crystal & symmetry & system & theory & remark & result \\
\hline
Ca$_{4}$Pd$_{2}$N & No. 139 & (100) facet, slab thickness = 4.7 Å & DFT (PBEsol) & - & electronic density of states near the Fermi level (within about 0.2 eV) 0.453 states/eV per atom \\
Y$_{2}$InN & No. 63 & (001) facet, slab thickness = 12.0 Å & DFT (LDA) & - & electronic density of states near the Fermi level (within about 0.2 eV) 0.618 states/eV per atom \\
V2S & P4/nmm & - & vdW-DF2 & - & electronic density of states near the Fermi level (within about 0.2 eV) 0.730 states/eV per atom \\
Ca$_{2}$Bi$_{3}$ & No. 12 & - & DFT (LDA) & - & electronic density of states near the Fermi level (within about 0.2 eV) 0.479 states/eV per atom \\
UCuBi$_{2}$ & No. 129 & (100) facet, slab thickness = 6.8 Å & hybrid DFT (HSE06) & not the ground state & electronic density of states near the Fermi level (within about 0.2 eV) 0.287 states/eV per atom; near-E$_{F}$ spin polarization 3.76 %; highest spin magnetic moment among all atomic sites 2.624 Bohr magnetons \\
Sc6ZnTe2 & P-62m & (10-10) surface, 13.3 Å film & HISS & - & electronic density of states near the Fermi level (within about 0.2 eV) 0.646 states/eV per atom \\
Pd8SbTe2 & - & (100) film, about 7 Å thick (on the ordered crystal's own axes), with S for the outermost Te & MVS & - & electronic density of states near the Fermi level (within about 0.2 eV) 0.441 states/eV per atom \\
MgOsO$_{4}$ & - & (010) film, t$_{film}$ ≈ 13 Å, surface ∥ parent {110}_tet, S replacing the outermost O & DFT (r2SCAN) & - & electronic density of states near the Fermi level (within about 0.2 eV) 0.261 states/eV per atom; near-E$_{F}$ spin polarization 43.87 % \\
CaC$_{12}$ & No. 191 & sheet, thickness of 2 layers & DFT (LDA) & - & electronic density of states near the Fermi level (within about 0.2 eV) 0.193 states/eV per atom \\
Sc2Cu2Zn3 & C2/m & (100) surface, 4.2 Å film & DFT (r2SCAN) & - & electronic density of states near the Fermi level (within about 0.2 eV) 0.690 states/eV per atom \\
TaWSi$_{4}$ & No. 123 & (110) facet, slab thickness = 6.8 Å & DFT (PBEsol) & - & electronic density of states near the Fermi level (within about 0.2 eV) 0.712 states/eV per atom \\
ZrCuAl & P-62m & (10-10) surface, 17.0 Å film & HSEsol & - & electronic density of states near the Fermi level (within about 0.2 eV) 0.516 states/eV per atom \\
Ti$_{4}$IrCu & - & (110) film, thickness ≈ 8 Å, Au substituted for the outermost Cu & DFT (r2SCAN) & - & electronic density of states near the Fermi level (within about 0.2 eV) 0.827 states/eV per atom; near-E$_{F}$ spin polarization 8.97 %; highest spin magnetic moment among all atomic sites 0.965 Bohr magnetons \\
1T-palladium diselenide & - & (11-20) facet, slab thickness = 3.8 Å & DFT (LDA) & - & electronic density of states near the Fermi level (within about 0.2 eV) 0.474 states/eV per atom \\
Rh$_{5}$Ge$_{3}$ & No. 55 & (100) facet, slab thickness = 8.1 Å & hybrid DFT (HSE06) & - & electronic density of states near the Fermi level (within about 0.2 eV) 0.505 states/eV per atom \\
Au$_{3}$InSbBi & No. 11 & (010) facet, slab thickness = 8.2 Å & DFT (PBEsol) & - & electronic density of states near the Fermi level (within about 0.2 eV) 0.343 states/eV per atom \\